Simulation summary

orthorhombic La₃Pt₄Ga₄ (Immm, No. 71)
functional: PBEsol
polycrystalline shear wave velocity: 1.694 km/s
Debye characteristic temperature from elastic data: 207.3 K

hexagonal La₃CoGa₃Ge₂ (P-62m, No. 189)
functional: PBEsol
polycrystalline shear wave velocity: 2.441 km/s
Debye characteristic temperature from elastic data: 292.1 K

orthorhombic Co₁₀Ni₅Pt (Immm, No. 71)
functional: MACE-MPA-0 (machine-learned potential)
polycrystalline shear wave velocity: 3.377 km/s
Debye characteristic temperature from elastic data: 499.2 K

monoclinic ordered Ge₀.₇₅Sn₀.₂₅Pb (Cm, No. 8)
functional: SevenNet-l3i5 (machine-learned potential)
remark: doubtful: it relaxed to a cell whose proportions differ from the given one's by over 8%
polycrystalline shear wave velocity: 0.685 km/s
Debye characteristic temperature from elastic data: 71.08 K